diffusion of the pair of substitutional Si and a vacancy on Ni sites along the Σ5 (310)[001] symmetric tilt grain boundary in CsCl-type NiAl was studied in RPBE (remark: not checked against measurements; the defect's lowest form includes an antisite, and might come apart), where its segregation energy from the same defect in bulk NiAl (negative if bound) equals -1.43 eV.